Calculated properties

## NbAu2 (P6/mmm), Ag substituting for Nb, 1 in 9
PET-OMat-S (machine-learned potential) results
substitution energy E_sub: 1.2 eV

## Ir6CrTi (P-6m2), neutral C interstitial (C(i)), 24 atoms/cell
r²SCAN results
remark: doubtful: a missing or small moment may come from starting with too little spin, or none
electronic density of states near the Fermi level (within about 0.4 eV): 0.581 states/eV per atom

## ZrGd2O5 (Cmcm)
r2SCAN+SOC results
orientationally averaged effective hole mass (harmonic average): 1.624 m₀
largest atomic spin magnetic moment: 6.728 Bohr magnetons
maximum absolute m_orb over all atomic sites: 0.005 Bohr magnetons

## Sc2CaSiN4 (Cmcm), neutral vacancy on the N sublattice (V(N)) (next to 4 Sc), 48-atom host supercell, chemical potentials taken from the elemental phases
BEEF-vdW results
remark: doubtful: it includes the strain energy of another functional's geometry
formation enthalpy: 3.9 eV